DFT results

crystal	method	Ir partial charge in the first reactant (Hirshfeld scheme) [e]	length of the reacting I–H bond in the second reactant [Å]	I-H Mayer BO (reacting bond, reactant 2)	Hirshfeld charge at the I center of the second reactant [e]
gas-phase oxidative addition of HI to IrH(PF<sub>3</sub>)<sub>3</sub> to form IrH<sub>2</sub>I(PF<sub>3</sub>)<sub>3</sub>	ωB97X-D3(BJ)	-0.23	1.61	0.99	-0.06